Li2PaMoO6 in P-1 by r2SCAN shifted to the HSE06 gap -> n(589 nm) at 12° from the b axis 1.74, n(589 nm) nearly ⊥ ab 1.95, index of refraction at 39° to the a-axis for a wavelength of 589 nm 1.97